First-principles data

TaNBr<sub>2</sub> adsorbate on an ε-TaN(10-11) slab with N termination; rev-vdW-DF2; d<sub>min</sub>(Ta–N), adsorbate Ta to surface N 2.26 Å; shortest Ta-Ta bond length at the adsorbate/surface interface 2.75 Å; d<sub>min</sub>(Br–Ta), adsorbate Br to surface Ta 2.68 Å; d<sub>min</sub>(N–Ta), adsorbate N to surface Ta 2.05 Å; longest Ta–Br bond in the adsorbed species 2.61 Å; Ta–N bond distance in the adsorbate 1.89 Å